First-principles data

According to r2SCAN+rVV10, LiInTe2 (P3m1) has an atomic volume of 29.5 Å³/atom.
According to v2-sregTM, AgAu₂Cu₂ (C2/c, monoclinic) has a calculated VBM–CBM gap of 0.00 eV.
According to PET-OMat-S (machine-learned potential), Fe2InPb (Imm2) has an enthalpy of formation of 0.21 eV/atom.
At the BEEF-vdW level, Ba3Sb2S4Te2 (R-3m) shows an atomic volume of 32.9 Å³/atom.
According to r2SCAN, BeO₂Rb₂ (I4/mmm, tetragonal) has an atomic volume of 20.9 Å³/atom.
At the r2SCAN+D3(BJ) level, Cs2Ti2O5 (C2/m) (remark: doubtful) shows a hole effective mass mh* harmonically averaged over directions of 4.306 m_0.
At the PBEsol level, LiLuSTe (R3̄m, rhombohedral) shows a B0 of 51 GPa.
At the MS-PBEl level, CuNb₂Si₂ (Immm, orthorhombic) shows an atomic volume of 14.5 Å³/atom.
At the PBEsol level, Cu2CaGeTe4 (I-42m) (-2.4% biaxial strain in the (100) plane, other dimensions held) (remark: without LO-TO splitting) shows a maximum zone-center phonon frequency (no LO-TO splitting) of 239 1/cm.
At the PBEsol level, Sc2AsS (P63/mmc) shows an elastic tensor component C33 of 185.8 GPa, an elastic tensor component C44 of 79.49 GPa, a Poisson's ratio from the Hill-averaged bulk and shear moduli of 0.232, a longitudinal sound velocity vl (polycrystalline) of 6.472 km s⁻¹, a polycrystalline shear wave velocity of 3.822 km s⁻¹ and a θD from the mean sound velocity of 474.8 K.
At the optPBE-vdW level, cadmium diarsenide (I4₁22, tetragonal) (biaxial ε∥ = -3%, (110) plane) shows a lowest ω_opt(Γ) (< 0 if imaginary) of 39.22 1/cm.
According to HSE06, Pb₂S₃Sn (Immm, orthorhombic) has a calculated minimum vertical band gap of 0.377 eV.